formula  symmetry  system  theory  calculated smallest direct gap [eV]
tin monoxide  -  freestanding sheet, +4% in-plane biaxial strain  DFT (PBEsol)  2.467
ordered Zr<sub>0.5</sub>Hf<sub>0.5</sub>O<sub>2</sub>  P-4m2, no. 115  at the lattice parameters of ZrTiO<sub>4</sub>  GW (G₀W₀@LDA)  6.304
Hf<sub>3</sub>Si<sub>5</sub>C<sub>8</sub>  P-4, no. 81  -  DFT-LDA  0.388
GeSiN<sub>2</sub>O  P2<sub>1</sub>, no. 4  +1.5% isotropic strain within the (010) plane  DFT-LDA  3.540